DFT results

According to r2SCAN+rVV10 with spin–orbit coupling, Hf substitution at Mo paired with a neighbouring H adatom, free-standing 2D 2H-MoS₂ (remark: the same atoms are lower as another defect; such values missed their lab check) has a (+/0) level relative to the valence band maximum of -0.22 eV, a (+/0) level's depth below the conduction band minimum of 1.95 eV, an absolute (+1/0) transition level (vacuum level = 0) of -6.34 eV, a (0/-) level relative to the valence band maximum of 0.69 eV, a (0/-) level's depth below the conduction band minimum of 1.04 eV and an absolute (0/-1) transition level (vacuum level = 0) of -5.44 eV.